Relaxed structures from a DFT study of interstitial H in amorphous Ga-Sn-Zn oxide (Ga:Sn:Zn = 1:2:4)

They can include metastable forms and reference structures, such as a clean host or a free molecule. Learned potentials proposed many of the starting structures, and made any amorphous part.

A periodic cell (Ga10HO95Sn20Zn40, charge +1), relaxed in r2SCAN:
166
Lattice="12.7073 0 0 0 12.7073 0 0 0 12.7073" pbc="T T T"
O 9.429 3.595 0.117
O 2.761 12.44 0.239
O 7.558 1.448 0.318
O 10.75 6.05 0.406
Sn 1.146 3.321 0.536
O 9.559 11.45 0.453
O 5.945 4.063 0.643
Ga 3.182 8.598 0.604
O 9.972 8.807 0.636
Zn 4.397 2.811 0.692
Sn 8.847 6.476 0.727
Zn 0.478 8.096 0.852
Sn 8.236 9.887 0.866
O 7.347 7.898 0.981
Zn 10.617 2.305 1.249
O 6.586 10.935 1.196
O 1.724 9.68 1.268
Sn 7.822 3.173 1.353
O 1.004 5.133 1.431
Ga 11.178 11.66 1.412
O 4.918 0.991 1.575
O 12.411 2.637 1.808
O 2.463 2.319 1.883
O 3.452 7.263 1.868
O 8.187 5.044 1.964
Zn 11.896 5.61 1.959
Sn 3.066 0.325 2.166
O 10.934 0.442 2.418
O 12.257 7.533 2.365
O 11.915 10.372 2.497
Zn 5.226 10.636 2.489
Zn 5.588 4.648 2.561
O 9.351 2.647 2.703
Zn 2.172 5.979 2.734
Sn 10.634 8.708 2.698
O 1.072 12.564 2.682
O 9.316 7.115 2.769
O 8.812 9.815 2.844
Ga 1.238 10.642 2.85
O 6.527 2.937 2.918
O 3.345 11.15 2.884
Zn 7.498 7.819 3.005
Ga 12.602 1.28 3.106
O 3.684 4.644 3.217
Zn 4.705 7.405 3.243
O 7.865 0.24 3.263
Sn 5.952 1.085 3.398
O 6.252 6.224 3.494
O 5.968 9.015 3.466
Zn 9.413 5.187 3.574
O 11.38 5.132 3.828
Sn 9.532 1.04 3.941
O 3.752 1.255 3.907
Sn 2.791 3.029 3.853
Zn 7.835 11.127 3.941
O 5.695 11.864 4.021
O 0.917 2.465 4.299
O 1.471 6.574 4.415
O 1.312 9.892 4.508
O 11.054 8.491 4.648
O 11.383 1.517 4.664
Zn 12.276 6.911 4.675
Zn 11.87 3.519 4.773
Zn 2.267 8.215 4.892
Zn 4.084 11.821 5.017
O 4.202 7.792 5.112
O 8.428 4.889 5.202
Ga 6.811 5.679 5.201
O 9.79 11.805 5.249
O 5.843 1.804 5.303
Sn 5.921 9.039 5.481
O 8.828 1.832 5.641
O 7.638 10.115 5.595
Zn 10.977 10.095 5.559
O 2.385 12.347 5.632
Zn 1.674 1.395 5.994
O 2.843 3.05 5.957
O 6.932 7.393 6.005
O 5.419 4.888 6.067
Zn 11.343 0.346 6.346
Zn 4.726 3.103 6.346
Zn 4.1 6.25 6.312
Sn 1.467 10.752 6.388
Zn 9.156 3.679 6.497
O 4.784 10.335 6.46
O 11.1 3.896 6.581
O 12.235 11.198 6.628
Sn 7.157 1.598 6.75
O 12.373 6.921 6.817
O 2.162 8.898 6.794
Sn 8.681 11.188 6.983
O 0.181 1.303 7.188
O 7.048 12.416 7.189
Ga 11.489 5.457 7.534
O 10.178 9.805 7.528
O 2.713 5.702 7.559
Zn 1.405 7.208 7.559
Zn 2.098 3.893 7.701
O 5.68 2.398 7.902
Zn 6.721 7.004 7.88
Zn 3.808 9.022 7.926
O 10.068 12.506 7.907
O 8.279 2.713 8.03
O 4.816 7.321 8.016
Zn 11.989 2.708 8.098
O 10.035 6.443 8.065
Zn 5.834 11.141 8.134
Zn 11.091 8.079 8.177
O 1.82 11.451 8.184
O 0.115 4.478 8.473
O 7.63 10.413 8.543
O 7.443 5.297 8.562
Sn 11.474 11.056 8.733
Zn 1.367 0.725 8.89
Ga 6.506 3.745 8.884
Zn 9.297 1.271 9.049
O 2.143 2.536 8.999
O 12.461 9.264 9.002
O 2.481 7.823 9.249
O 4.48 10.344 9.201
O 4.776 4.445 9.417
Sn 3.819 6.215 9.399
O 7.5 7.793 9.42
O 10.811 2.36 9.546
Ga 2.86 11.055 9.622
O 12.479 12.477 9.673
Sn 8.807 6.228 9.763
Sn 8.558 9.413 9.966
O 2.797 0.072 10.174
Ga 0.55 4.981 10.205
O 12.666 6.709 10.15
Zn 3.37 3.245 10.323
O 10.133 10.684 10.288
O 10.315 5.112 10.412
O 2.366 5.156 10.379
O 9.889 7.912 10.389
O 8.181 0.59 10.462
Sn 1.01 8.421 10.493
O 6.96 3.319 10.646
O 1.993 10.116 10.956
Sn 10.603 3.358 11.248
Sn 6.579 1.453 11.278
O 4.793 6.432 11.318
O 5.539 12.38 11.267
Zn 12.217 0.492 11.394
O 4.575 2.06 11.491
Zn 11.232 6.936 11.479
Ga 3.846 0.351 11.576
O 12.57 3.961 11.619
Zn 6.14 4.914 11.58
O 7.47 9.67 11.629
O 7.803 6.131 11.671
O 12.323 8.679 11.936
Zn 10.959 10.028 11.924
O 10.73 1.452 12.144
O 1.045 1.604 12.091
Zn 6.106 7.797 12.057
Zn 5.764 10.716 12.112
Zn 9.094 0.331 12.174
Zn 2.987 5.819 12.266
O 2.021 7.534 12.262
H 1.634 0.927 12.482
O 2.972 3.913 12.54
Zn 1.387 11.052 12.522
O 4.726 9.167 12.6
O 12.242 11.586 12.601

A periodic cell (Ga10HO95Sn20Zn40, charge +1), relaxed in HSE06:
166
Lattice="12.7073 0 0 0 12.7073 0 0 0 12.7073" pbc="T T T"
O 9.419 3.587 0.106
O 2.752 12.456 0.246
O 7.542 1.467 0.311
O 10.727 6.071 0.407
Sn 1.143 3.318 0.548
O 9.55 11.479 0.467
Ga 3.19 8.587 0.608
O 10.007 8.867 0.644
Zn 4.392 2.816 0.686
O 5.952 4.058 0.653
Sn 8.831 6.447 0.723
Zn 0.488 8.125 0.85
Sn 8.261 9.899 0.857
O 7.382 7.902 0.955
Zn 10.619 2.298 1.24
O 6.6 10.91 1.194
O 1.741 9.689 1.275
Sn 7.82 3.173 1.353
Ga 11.173 11.658 1.413
O 0.993 5.112 1.452
O 4.91 0.997 1.591
O 12.41 2.625 1.804
O 2.446 2.304 1.893
O 3.453 7.278 1.892
O 8.194 5.033 1.965
Zn 11.893 5.625 1.954
Sn 3.066 0.327 2.168
O 12.252 7.543 2.346
O 10.938 0.434 2.427
O 11.92 10.374 2.494
Zn 5.253 10.653 2.508
Zn 5.591 4.634 2.585
O 9.34 2.624 2.676
Zn 2.176 5.973 2.739
O 9.319 7.124 2.742
Sn 10.64 8.709 2.68
O 1.079 12.566 2.695
O 8.817 9.804 2.836
O 6.533 2.92 2.909
Ga 1.234 10.651 2.853
O 3.356 11.167 2.878
Zn 7.505 7.841 2.979
Ga 12.6 1.277 3.103
O 3.674 4.614 3.219
O 7.87 0.235 3.283
Zn 4.716 7.409 3.26
Sn 5.958 1.078 3.394
O 6.263 6.229 3.49
O 5.977 9.019 3.479
Zn 9.412 5.235 3.59
Sn 2.779 3.009 3.847
O 11.375 5.137 3.826
Sn 9.53 1.056 3.929
O 3.745 1.253 3.905
Zn 7.898 11.124 3.967
O 5.695 11.879 4.027
O 0.911 2.464 4.296
O 1.471 6.601 4.409
O 1.332 9.918 4.514
O 11.056 8.5 4.623
O 11.371 1.515 4.656
Zn 12.275 6.916 4.668
Zn 11.868 3.523 4.774
Zn 2.279 8.234 4.891
Zn 4.073 11.833 5.001
O 4.213 7.803 5.123
O 8.428 4.91 5.209
Ga 6.815 5.7 5.202
O 5.855 1.797 5.288
O 9.774 11.793 5.258
Sn 5.934 9.042 5.481
O 8.815 1.836 5.62
O 7.64 10.117 5.615
Zn 10.966 10.095 5.555
O 2.39 12.344 5.665
O 2.845 3.049 5.938
Zn 1.671 1.397 5.997
O 5.423 4.896 6.045
O 6.919 7.4 6.024
Zn 11.341 0.337 6.344
Zn 4.736 3.107 6.316
Zn 4.11 6.254 6.321
Sn 1.464 10.755 6.396
Zn 9.156 3.674 6.484
O 4.807 10.318 6.464
O 11.099 3.905 6.584
O 12.238 11.187 6.632
Sn 7.157 1.589 6.734
O 12.365 6.916 6.826
O 2.159 8.911 6.799
Sn 8.688 11.185 6.997
O 0.167 1.308 7.182
O 7.074 12.422 7.206
Ga 11.486 5.454 7.545
O 10.185 9.808 7.522
O 2.707 5.706 7.555
Zn 1.404 7.213 7.557
Zn 2.094 3.895 7.683
O 5.688 2.401 7.872
Zn 6.713 6.997 7.902
Zn 3.815 9.014 7.923
O 10.068 12.493 7.91
O 8.268 2.702 8.006
O 4.809 7.308 8.037
Zn 11.981 2.709 8.109
O 10.041 6.439 8.089
Zn 5.845 11.125 8.126
Zn 11.093 8.081 8.158
O 1.809 11.439 8.191
O 0.105 4.478 8.484
O 7.442 5.296 8.593
O 7.648 10.41 8.55
Sn 11.475 11.048 8.73
Zn 1.359 0.706 8.885
Ga 6.5 3.74 8.87
Zn 9.283 1.271 9.05
O 2.14 2.52 8.965
O 12.458 9.262 9.011
O 4.47 10.349 9.19
O 2.474 7.804 9.258
O 4.759 4.439 9.37
Sn 3.805 6.199 9.393
O 7.512 7.796 9.428
O 10.784 2.38 9.549
Ga 2.856 11.05 9.622
O 12.458 12.472 9.67
Sn 8.807 6.232 9.772
Sn 8.563 9.41 9.972
O 2.799 0.063 10.176
Ga 0.55 4.975 10.213
O 12.68 6.702 10.172
Zn 3.384 3.219 10.27
O 10.141 10.663 10.273
O 2.368 5.13 10.372
O 10.294 5.112 10.43
O 9.87 7.909 10.407
O 8.159 0.603 10.468
Sn 1.013 8.416 10.493
O 6.918 3.3 10.632
O 1.987 10.109 10.95
Sn 6.564 1.451 11.285
Sn 10.603 3.365 11.251
O 4.79 6.407 11.299
O 5.529 12.388 11.298
Zn 12.216 0.49 11.4
O 4.562 2.057 11.486
Zn 11.229 6.948 11.479
Ga 3.836 0.352 11.582
O 12.563 3.955 11.622
Zn 6.147 4.9 11.585
O 7.498 9.693 11.628
O 7.798 6.121 11.674
O 12.338 8.679 11.927
Zn 10.981 10.037 11.915
O 10.724 1.462 12.132
O 1.039 1.608 12.105
Zn 6.099 7.786 12.054
Zn 5.781 10.706 12.115
Zn 9.081 0.35 12.176
Zn 2.989 5.81 12.247
O 2.032 7.534 12.265
H 1.626 0.936 12.497
Zn 1.394 11.047 12.522
O 2.955 3.916 12.57
O 4.728 9.15 12.587
O 12.243 11.585 12.606

A periodic cell (Ga10O95Sn20Zn40), relaxed in r2SCAN:
165
Lattice="12.7073 0 0 0 12.7073 0 0 0 12.7073" pbc="T T T"
O 9.461 3.537 0.076
O 3.047 4.117 0.151
O 7.537 1.468 0.284
O 2.921 12.202 0.315
O 10.735 6.076 0.402
O 9.541 11.489 0.406
Sn 1.234 3.276 0.505
O 5.996 4.106 0.646
O 9.915 8.828 0.619
Zn 4.434 2.874 0.705
Sn 8.842 6.544 0.715
Ga 3.157 8.625 0.658
Sn 8.188 9.947 0.828
Zn 0.447 8.091 0.873
O 7.31 7.932 0.955
Zn 10.635 2.278 1.201
O 6.542 10.987 1.2
Sn 7.838 3.19 1.315
O 1.688 9.659 1.342
Ga 11.151 11.684 1.383
O 0.921 5.05 1.499
O 4.912 1.065 1.594
O 12.456 2.514 1.694
O 2.451 2.272 1.929
O 8.235 5.06 1.924
O 3.443 7.248 1.873
Zn 11.856 5.609 1.953
Sn 3.065 0.3 2.153
O 10.916 0.443 2.417
O 12.193 7.547 2.372
O 11.87 10.391 2.488
Zn 5.213 10.644 2.514
Zn 5.583 4.641 2.569
O 9.375 2.668 2.667
Zn 2.159 5.924 2.7
Sn 10.583 8.746 2.699
O 1.067 12.543 2.72
O 9.271 7.159 2.774
O 8.781 9.875 2.809
O 6.568 2.959 2.911
Ga 1.17 10.642 2.889
Zn 7.455 7.845 2.975
O 3.352 11.15 2.975
Ga 12.608 1.278 3.09
O 7.866 0.267 3.261
O 3.696 4.64 3.265
Zn 4.681 7.389 3.26
Sn 5.951 1.114 3.39
O 6.25 6.228 3.488
O 5.946 9.021 3.475
Zn 9.392 5.205 3.556
Sn 2.792 3.004 3.842
O 11.349 5.144 3.831
Sn 9.527 1.08 3.92
O 3.742 1.214 3.93
Zn 7.809 11.156 3.946
O 5.713 11.89 4.034
O 0.899 2.48 4.29
O 1.453 6.595 4.369
O 1.263 9.896 4.545
O 11.373 1.535 4.647
Zn 12.261 6.938 4.641
O 11.021 8.512 4.645
Zn 11.862 3.532 4.762
Zn 2.25 8.215 4.893
Zn 4.042 11.845 4.966
O 4.192 7.802 5.116
O 8.423 4.903 5.197
Ga 6.806 5.695 5.201
O 5.84 1.864 5.282
O 9.798 11.818 5.277
Sn 5.918 9.05 5.492
O 8.823 1.845 5.638
O 7.644 10.118 5.591
Zn 10.98 10.087 5.604
O 2.381 12.358 5.712
O 2.833 3.066 5.931
Zn 1.659 1.414 6.008
O 6.92 7.4 6.022
O 5.417 4.908 6.075
Zn 11.297 0.337 6.33
Zn 4.099 6.269 6.324
Zn 4.707 3.13 6.365
Sn 1.457 10.751 6.424
Zn 9.152 3.691 6.493
O 4.781 10.342 6.466
O 11.096 3.922 6.573
Sn 7.135 1.602 6.73
O 12.224 11.207 6.662
O 12.364 6.947 6.813
O 2.166 8.893 6.794
Sn 8.679 11.192 6.992
O 0.133 1.297 7.166
O 7.043 12.422 7.175
Ga 11.49 5.48 7.528
Zn 2.038 3.951 7.612
O 2.684 5.746 7.55
Zn 1.379 7.246 7.583
O 10.176 9.821 7.555
O 5.655 2.379 7.898
Zn 6.708 6.992 7.901
Zn 3.8 9.046 7.931
O 10.042 12.521 7.934
O 8.233 2.737 8.012
O 4.808 7.342 8.017
Zn 11.972 2.716 8.081
O 10.035 6.455 8.071
Zn 5.823 11.161 8.137
Zn 11.059 8.106 8.238
O 1.766 11.362 8.252
O 0.112 4.495 8.472
O 7.613 10.412 8.536
O 7.455 5.298 8.589
Zn 1.322 0.702 8.836
O 2.14 2.529 8.83
Sn 11.475 11.104 8.778
Ga 6.529 3.724 8.873
O 12.438 9.284 9.049
Zn 9.231 1.275 9.073
O 4.483 10.348 9.207
O 4.78 4.48 9.268
O 2.476 7.83 9.274
Sn 3.812 6.229 9.395
O 7.5 7.795 9.431
O 10.713 2.439 9.465
Ga 2.899 11.098 9.675
O 12.443 12.55 9.726
Sn 8.821 6.236 9.773
Sn 8.526 9.432 9.984
O 2.789 0.142 10.052
Zn 3.452 3.204 10.054
Ga 0.603 4.979 10.207
O 0.013 6.711 10.179
O 10.102 10.703 10.3
O 2.428 5.082 10.412
O 10.351 5.143 10.432
O 9.898 7.938 10.373
O 8.075 0.601 10.451
Sn 1.015 8.46 10.521
O 6.845 3.281 10.655
O 1.993 10.153 10.991
Sn 10.65 3.354 11.216
Sn 6.417 1.405 11.305
O 4.834 6.471 11.279
O 5.252 12.505 11.31
Zn 12.544 0.601 11.515
O 4.411 2.199 11.484
Zn 11.242 6.924 11.461
O 12.613 3.927 11.587
Zn 6.177 4.944 11.585
O 7.387 9.71 11.614
Ga 3.269 0.715 11.667
O 7.845 6.118 11.662
Zn 10.958 10.054 11.918
O 1.483 1.623 12.021
Zn 6.065 7.925 12.022
O 12.308 8.691 11.954
Zn 9.112 0.397 12.093
O 10.839 1.434 12.068
Zn 5.559 10.901 12.188
Zn 3.061 5.893 12.286
O 2.018 7.564 12.281
Zn 1.401 11.058 12.594
O 12.265 11.613 12.612
O 4.684 9.231 12.65

A periodic cell (Ga10HO95Sn20Zn40, net moment 1 μB), relaxed in r2SCAN:
166
Lattice="12.7073 0 0 0 12.7073 0 0 0 12.7073" pbc="T T T"
O 3.005 4.025 0.02
O 12.214 11.542 0.015
O 9.417 3.5 0.05
O 7.465 1.423 0.255
O 2.903 12.233 0.274
O 10.687 6.037 0.409
Sn 1.171 3.306 0.51
O 9.449 11.519 0.499
O 5.938 4.075 0.611
Ga 3.167 8.599 0.601
Zn 4.42 2.824 0.658
Sn 8.78 6.489 0.671
O 9.904 8.86 0.666
Sn 8.137 9.93 0.796
O 7.282 7.903 0.918
Zn 0.46 8.051 0.907
O 6.483 11.003 1.091
Zn 10.613 2.294 1.219
Sn 7.787 3.146 1.275
O 1.698 9.639 1.364
O 0.915 5.104 1.451
Ga 11.055 11.659 1.463
O 4.924 1.035 1.577
O 12.43 2.56 1.738
O 3.443 7.224 1.823
O 2.441 2.297 1.897
O 8.159 5.016 1.878
Zn 11.825 5.602 1.955
Sn 3.083 0.345 2.12
O 10.91 0.486 2.422
O 12.142 7.549 2.384
Zn 5.573 4.64 2.53
Zn 5.265 10.651 2.492
O 9.332 2.685 2.668
Zn 2.142 5.943 2.694
O 9.211 7.077 2.748
Sn 10.469 8.668 2.712
O 11.565 10.426 2.724
O 1.092 12.529 2.672
O 8.589 9.759 2.822
O 6.532 2.944 2.893
Zn 7.411 7.862 2.948
Ga 1.53 10.675 2.94
O 3.384 11.174 2.928
Ga 12.605 1.264 3.092
O 7.862 0.261 3.246
O 3.67 4.645 3.229
Zn 4.649 7.354 3.241
Sn 5.947 1.1 3.393
O 5.86 9.006 3.449
Zn 9.345 5.111 3.504
O 6.233 6.215 3.459
Sn 2.782 3.015 3.838
O 11.312 5.124 3.813
Sn 9.507 1.098 3.932
O 3.736 1.233 3.906
Zn 7.827 11.157 3.982
O 5.702 11.883 4.015
O 0.898 2.458 4.284
O 1.396 6.58 4.344
O 1.242 9.853 4.523
H 12.197 11.9 4.485
Zn 12.215 6.982 4.606
O 11.356 1.546 4.672
O 10.953 8.559 4.685
Zn 11.837 3.534 4.762
Zn 2.237 8.156 4.935
Zn 11.221 10.438 4.922
O 4.157 7.715 5.093
Zn 4.082 11.809 5.055
O 8.407 4.9 5.178
Ga 6.792 5.694 5.171
O 9.718 11.82 5.22
O 5.837 1.8 5.301
Sn 5.851 9.049 5.468
O 8.799 1.871 5.633
O 7.564 10.138 5.634
O 2.32 12.31 5.615
O 2.831 3.042 5.933
Zn 1.661 1.376 5.967
O 6.886 7.406 5.976
O 5.425 4.877 6.059
Zn 11.325 0.285 6.345
Zn 4.717 3.1 6.34
Zn 4.107 6.232 6.336
O 4.563 10.281 6.274
Sn 1.433 10.716 6.426
Zn 9.134 3.714 6.494
O 11.091 3.916 6.587
O 12.164 11.067 6.664
Sn 7.143 1.578 6.755
O 12.373 6.923 6.788
O 2.135 8.864 6.803
Sn 8.638 11.132 7.04
O 0.161 1.253 7.166
O 7.085 12.451 7.357
Zn 2.069 3.914 7.639
Ga 11.496 5.463 7.564
O 2.689 5.722 7.558
Zn 1.384 7.229 7.611
Zn 3.869 9.119 7.843
O 5.66 2.395 7.899
Zn 6.716 7.004 7.864
Zn 11.111 8.15 7.855
O 10.003 9.758 7.859
O 10.076 12.469 7.897
O 8.253 2.744 8.016
Zn 12 2.702 8.047
O 4.807 7.357 8
O 10.073 6.485 8.082
O 1.797 11.376 8.222
O 0.137 4.472 8.463
O 7.47 5.302 8.548
O 7.61 10.471 8.677
Zn 1.332 0.662 8.82
Ga 6.546 3.741 8.848
Sn 11.444 11.029 8.819
O 2.163 2.505 8.882
Zn 9.299 1.266 8.994
O 12.436 9.227 9.013
Zn 6.027 11.491 9.012
O 4.465 10.338 9.204
O 4.804 4.507 9.305
O 2.458 7.826 9.281
O 7.583 7.802 9.336
Sn 3.807 6.257 9.39
O 10.813 2.354 9.476
Ga 2.872 11.046 9.685
O 12.47 12.467 9.732
Sn 8.834 6.233 9.758
Sn 8.652 9.392 9.948
O 2.804 0.1 10.06
Zn 3.508 3.214 10.068
Ga 0.61 4.944 10.206
O 0.004 6.663 10.187
O 8.198 0.695 10.433
O 2.431 5.077 10.384
O 10.329 5.067 10.376
O 10.154 10.71 10.424
Sn 0.979 8.427 10.512
O 6.794 3.266 10.635
O 9.826 7.857 10.595
O 5.673 12.291 10.801
O 1.924 10.143 11
Sn 6.452 1.376 11.216
Sn 10.629 3.304 11.2
O 4.804 6.486 11.276
Zn 12.394 0.48 11.507
O 4.401 2.003 11.485
Zn 11.258 6.854 11.476
O 12.581 3.935 11.6
Zn 6.122 4.935 11.553
O 7.792 6.062 11.621
O 7.416 9.647 11.567
Ga 2.937 0.829 11.663
O 1.289 1.612 12.038
Zn 6.076 7.934 11.961
O 12.317 8.63 11.986
Zn 10.965 9.975 12.003
Zn 9.097 0.359 12.101
O 10.809 1.415 12.109
Zn 5.582 10.873 12.055
Zn 3.033 5.855 12.27
O 2.005 7.536 12.276
O 4.66 9.241 12.561
Zn 1.37 11.033 12.626

A periodic cell (Ga10HO95Sn20Zn40, net moment 1 μB), relaxed in HSE06:
166
Lattice="12.7073 0 0 0 12.7073 0 0 0 12.7073" pbc="T T T"
O 9.406 3.492 0.043
O 2.988 4.018 0.024
O 12.211 11.546 0.028
O 7.447 1.442 0.248
O 2.885 12.257 0.285
O 10.667 6.051 0.408
Sn 1.168 3.298 0.513
O 9.441 11.535 0.502
Zn 4.421 2.826 0.648
O 5.945 4.07 0.621
Ga 3.172 8.589 0.606
Sn 8.767 6.46 0.671
O 9.924 8.903 0.667
Sn 8.156 9.934 0.796
O 7.309 7.898 0.901
Zn 0.466 8.087 0.903
O 6.498 10.978 1.092
Zn 10.618 2.289 1.212
Sn 7.787 3.143 1.279
O 1.716 9.651 1.368
O 0.915 5.081 1.462
Ga 11.043 11.651 1.473
O 4.927 1.033 1.594
O 12.435 2.547 1.73
O 3.44 7.242 1.849
O 2.436 2.287 1.896
O 8.164 5.004 1.883
Zn 11.832 5.615 1.945
Sn 3.092 0.352 2.125
O 10.914 0.482 2.427
O 12.139 7.558 2.359
Zn 5.294 10.663 2.514
O 9.323 2.658 2.643
Zn 5.582 4.627 2.551
Zn 2.145 5.936 2.699
O 9.215 7.083 2.719
Sn 10.476 8.668 2.695
O 11.522 10.431 2.745
O 1.107 12.529 2.686
O 8.588 9.745 2.816
O 6.538 2.926 2.886
Zn 7.418 7.874 2.929
Ga 1.57 10.685 2.945
O 3.404 11.191 2.914
Ga 12.607 1.258 3.084
O 3.663 4.616 3.227
O 7.871 0.255 3.268
Zn 4.66 7.357 3.257
Sn 5.958 1.091 3.393
Zn 9.345 5.161 3.52
O 6.242 6.218 3.461
O 5.869 9.007 3.464
Sn 2.773 2.999 3.83
O 11.31 5.118 3.802
Sn 9.509 1.107 3.921
O 3.735 1.241 3.901
Zn 7.881 11.148 4.006
O 5.706 11.896 4.025
O 0.896 2.456 4.274
O 1.395 6.597 4.341
H 12.256 11.88 4.384
O 1.28 9.871 4.522
Zn 12.213 6.968 4.6
O 11.35 1.535 4.664
O 10.937 8.518 4.661
Zn 11.839 3.531 4.76
Zn 2.248 8.165 4.937
Zn 11.152 10.382 4.987
O 4.168 7.722 5.105
Zn 4.101 11.811 5.079
O 8.406 4.917 5.183
Ga 6.795 5.711 5.176
O 9.705 11.799 5.239
O 5.851 1.788 5.29
Sn 5.866 9.049 5.468
O 8.792 1.871 5.614
O 2.338 12.309 5.638
O 7.563 10.139 5.657
O 2.834 3.043 5.913
Zn 1.664 1.377 5.968
O 5.429 4.883 6.044
O 6.874 7.412 5.996
Zn 11.325 0.29 6.35
Zn 4.728 3.1 6.31
Zn 4.118 6.235 6.349
O 4.586 10.266 6.275
Sn 1.433 10.722 6.421
Zn 9.14 3.708 6.478
O 11.095 3.922 6.586
O 12.174 11.082 6.63
Sn 7.148 1.575 6.744
O 12.367 6.92 6.803
O 2.13 8.88 6.807
Sn 8.643 11.137 7.051
O 0.158 1.268 7.163
O 7.112 12.462 7.366
Zn 2.071 3.918 7.63
Ga 11.496 5.462 7.567
O 2.685 5.727 7.556
Zn 1.383 7.237 7.61
Zn 3.874 9.119 7.839
O 10.029 9.778 7.813
O 5.668 2.398 7.87
Zn 6.704 7 7.886
Zn 11.1 8.142 7.883
O 10.078 12.467 7.901
O 8.245 2.741 7.993
O 4.797 7.352 8.024
Zn 11.996 2.708 8.062
O 10.073 6.472 8.099
O 1.789 11.372 8.216
O 0.129 4.476 8.474
O 7.46 5.303 8.581
O 7.634 10.477 8.689
Zn 1.323 0.652 8.817
Ga 6.531 3.739 8.836
Sn 11.436 11.024 8.808
O 2.165 2.496 8.86
Zn 9.291 1.273 8.999
O 12.431 9.233 9.019
Zn 6.032 11.481 9.023
O 4.451 10.352 9.194
O 4.781 4.503 9.267
O 2.445 7.809 9.293
O 7.593 7.806 9.341
Sn 3.792 6.245 9.387
O 10.794 2.377 9.485
Ga 2.858 11.047 9.681
O 12.449 12.454 9.725
Sn 8.832 6.234 9.764
Zn 3.512 3.197 10.042
Sn 8.641 9.39 9.969
O 2.782 0.093 10.074
Ga 0.601 4.948 10.213
O 0.006 6.666 10.209
O 8.186 0.714 10.44
O 2.423 5.07 10.377
O 10.307 5.07 10.395
O 10.154 10.685 10.401
Sn 0.978 8.426 10.511
O 6.748 3.252 10.619
O 9.816 7.859 10.584
O 5.683 12.293 10.811
O 1.918 10.137 10.992
Sn 6.445 1.374 11.218
Sn 10.627 3.317 11.206
O 4.797 6.465 11.262
Zn 12.377 0.479 11.504
O 4.393 1.991 11.484
Zn 11.246 6.876 11.48
O 12.572 3.937 11.604
Zn 6.13 4.926 11.559
O 7.793 6.058 11.623
O 7.428 9.653 11.577
Ga 2.919 0.836 11.667
O 1.277 1.625 12.03
Zn 6.065 7.925 11.971
O 12.325 8.64 11.976
Zn 10.98 9.996 11.995
Zn 9.084 0.38 12.11
O 10.801 1.429 12.1
Zn 5.597 10.866 12.065
Zn 3.022 5.844 12.249
O 2.009 7.539 12.281
O 4.657 9.229 12.556
Zn 1.373 11.03 12.625
